Computed values

reaction TiCpCl3* → TiCl3* + (Cp)* on Si-terminated C54-TiSi2(111) precovered with 3.3 (Cp) per nm², surface cell area 1.82 nm² by harmonic transition-state theory on optB88-vdW//rev-vdW-DF2 (remark: the same calculation in rev-vdW-DF2 missed its lab check on clean surfaces' barriers; only an estimate, as no saddle converged; may be too fast, as any rise to the separated fragments isn't counted) => lg(k_fwd/s⁻¹) at 200 °C -12.0, lg(k_fwd/s⁻¹) at 300 °C -7.5, lg(k_fwd/s⁻¹) at 400 °C -4.3, log10 of the unblocked reaction probability per gas-surface encounter at 300 °C (no blocking by the layer) -17.6
elementary step SiH3Cl* → SiH3* + Cl* on the Si-terminated (10-12) surface of NbSi2 at a preadsorbed Si coverage of 13.7 nm⁻², surface cell area 1.53 nm² by harmonic transition-state theory on rev-vdW-DF2 (remark: this method missed its lab check on clean surfaces' barriers; the layer has a lower arrangement that the search missed) => lg(k_fwd/s⁻¹) at 200 °C 5.7, lg(k_fwd/s⁻¹) at 300 °C 6.8, lg(k_fwd/s⁻¹) at 400 °C 7.6, log10 of the fraction of gas-phase collisions with the surface that lead to reaction at 300 °C -5.0
reaction RuCl(CO)3* + AlH3Cl* → RuHCl(CO)3* + AlH2Cl* on the Al/Ru-terminated RuAl(110) surface by harmonic transition-state theory on rev-vdW-DF2 (remark: this method missed its lab check on barriers; further bonds break past the saddle) => log10 of the forward rate coefficient in s⁻¹ per surface site at 200 °C, for unit coverages of the reactants 6.3, log10 of the forward rate coefficient in s⁻¹ per surface site at 300 °C, for unit coverages of the reactants 7.6, log10 of the forward rate coefficient in s⁻¹ per surface site at 400 °C, for unit coverages of the reactants 8.6, log₁₀(k_−1/s⁻¹), reverse step, per site with θ = 1 for each reacting adsorbate, T = 300 °C 2.9
*C2H2 + *O → *CHC + *OH on Ir(100) by harmonic transition-state theory on rev-vdW-DF2 (remark: this method missed its lab check on barriers) => log10 of the forward rate coefficient in s⁻¹ per surface site at 200 °C, for unit coverages of the reactants 0.0, log10 of the forward rate coefficient in s⁻¹ per surface site at 300 °C, for unit coverages of the reactants 2.3, log10 of the forward rate coefficient in s⁻¹ per surface site at 400 °C, for unit coverages of the reactants 3.9, log₁₀(k_−1/s⁻¹), reverse step, per site with θ = 1 for each reacting adsorbate, T = 300 °C 3.6
NH3* dissociation to NH2* and H* on the Rh(211) surface at a Cp precoverage of 1.7 nm⁻², surface cell area 1.78 nm² by harmonic transition-state theory on r²SCAN+rVV10//rev-vdW-DF2 (remark: the same calculation in rev-vdW-DF2 missed its lab check on clean surfaces' barriers; the search may have missed a lower arrangement of the layer; the slab's lower magnetic state isn't used) => lg(k_fwd/s⁻¹) at 200 °C 5.1, lg(k_fwd/s⁻¹) at 300 °C 6.3, lg(k_fwd/s⁻¹) at 400 °C 7.2, log₁₀(k_−1/s⁻¹), reverse step, per site with θ = 1 for each reacting adsorbate, T = 300 °C 1.0
elementary step SiH2Cl2* → SiH2Cl* + Cl* on CoSi2(111) (Si termination) with N,N'-diisopropylacetamidinate pre-adsorbed at 1.3 per nm², 1.49 nm² cell, iPr-amd: N,N'-diisopropylacetamidinate by harmonic transition-state theory on rev-vdW-DF2 (remark: this method missed its lab check on clean surfaces' barriers) => lg(k_fwd/s⁻¹) at 200 °C 2.3, lg(k_fwd/s⁻¹) at 300 °C 4.0, lg(k_fwd/s⁻¹) at 400 °C 5.1, log₁₀(k_−1/s⁻¹), reverse step, per site with θ = 1 for each reacting adsorbate, T = 300 °C -2.9, log10 of the unblocked reaction probability per gas-surface encounter at 300 °C (no blocking by the layer) -8.9
CH3CHCH2(ads) → CH2CHCH2(ads) + H(ads) on Si-terminated PtSi(011), axes b < a < c, at an Pt precoverage of 12.7 nm⁻², surface cell area 1.58 nm² by harmonic transition-state theory on rev-vdW-DF2 (remark: this method missed its lab check on clean surfaces' barriers; the surface itself rearranges; the layer rearranges into a lower form than its reference; the layer has a lower arrangement that the search missed; counts from the reactant's rearranged layer; the layer is metastable) => lg(k_fwd/s⁻¹) at 200 °C 6.5, lg(k_fwd/s⁻¹) at 300 °C 7.6, lg(k_fwd/s⁻¹) at 400 °C 8.4
reaction Al(N(CH3)2)* → Al* + N(CH3)2* on Al/Rh-terminated RhAl(110) precovered with 15.8 Al per nm², surface cell area 1.01 nm² by harmonic transition-state theory on rev-vdW-DF2 (remark: this method missed its lab check on clean surfaces' barriers; the surface itself rearranges) => lg(k_fwd/s⁻¹) at 200 °C 8.6, lg(k_fwd/s⁻¹) at 300 °C 9.5, lg(k_fwd/s⁻¹) at 400 °C 10.1, log₁₀(k_−1/s⁻¹), reverse step, per site with θ = 1 for each reacting adsorbate, T = 300 °C 12.4
fragmentation of adsorbed Al(CH3)3Cl into Al(CH3)2Cl and CH3 adspecies on Al-terminated NiAl(100) by harmonic transition-state theory on RPBE//rev-vdW-DF2 (remark: a bond is so stretched that an adsorbate may be little more than its pieces) => lg(k_fwd/s⁻¹) at 200 °C 10.6, lg(k_fwd/s⁻¹) at 300 °C 10.9, lg(k_fwd/s⁻¹) at 400 °C 11.0
step from cyclo[C(CHO)CHCHCHCH]* and O* (initial state) to cyclo[C(CO)CHCHCHCH]* and OH* (final state) on the Pt(111) facet by harmonic transition-state theory on r²SCAN+rVV10//rev-vdW-DF2 (remark: the same calculation in rev-vdW-DF2 missed its lab check on barriers) => log10 of the forward rate coefficient in s⁻¹ per surface site at 200 °C, for unit coverages of the reactants -0.8, log10 of the forward rate coefficient in s⁻¹ per surface site at 300 °C, for unit coverages of the reactants 1.6, log10 of the forward rate coefficient in s⁻¹ per surface site at 400 °C, for unit coverages of the reactants 3.4, log₁₀(k_−1/s⁻¹), reverse step, per site with θ = 1 for each reacting adsorbate, T = 300 °C -2.1
reaction CH* → C* + H* on Al/Cu-terminated θ-CuAl2(101) by harmonic transition-state theory on r²SCAN+rVV10//rev-vdW-DF2 (remark: the same calculation in rev-vdW-DF2 missed its lab check on barriers) => lg(k_fwd/s⁻¹) at 200 °C -0.7, lg(k_fwd/s⁻¹) at 300 °C 1.8, lg(k_fwd/s⁻¹) at 400 °C 3.5
surface reaction CH3CH(CH3)OH_ads → CH3C(CH3)OH_ads + H_ads on Ru(0001) with 2.9 × 10¹⁴ cm⁻² of preadsorbed PF3, surface cell area 1.02 nm² by harmonic transition-state theory on rev-vdW-DF2 (remark: this method missed its lab check on clean surfaces' barriers; may be too fast, as any rise to the separated fragments isn't counted) => lg(k_fwd/s⁻¹) at 200 °C 4.9, lg(k_fwd/s⁻¹) at 300 °C 6.2, lg(k_fwd/s⁻¹) at 400 °C 7.1